Calculated properties

self-consistent HSE06 on r2SCAN+rVV10 geometries predicts that a shorted capacitor of polar (Pca21) Hf0.5Zr0.5O2 (001) between Mo-ended MoN(0001) electrodes (8 cation planes thick, ordered alloy, NiAs-type MoN strained to fit the film, abrupt single-domain model, polarization counted from cubic fluorite) (remark: the same calculation in HSE06 missed its lab check; the electrode is strained by up to 8.1%; a hybrid is unreliable in the metal) has a Schottky barrier for electrons ΦBn (P away from the contact) of 1.67 eV, an electron injection barrier at the electrode to which the polarization points of 2.68 eV, a depth of the valence-band maximum below the electrode Fermi level (P away from the interface) of 4.10 eV and a hole Schottky barrier height with polarization pointing toward the interface of 3.09 eV.
ωB97X-D3(BJ) predicts that the gas-phase reaction Mo(MeCp)(CO)(NO) + SiF(OH)(OSiH3)2 → MoH(OSiF(OSiH3)2)(MeCp)(CO)(NO) (second reactant: a molecular model of a silanol beside a fluoride; surface modeled: silica) (remark: the path may end in a higher isomer of the product) has an entropy of reaction at 298 K and 1 bar of -228.2 J/(mol K) and a ΔZPVE from reactants to products of 1.0 kJ mol⁻¹.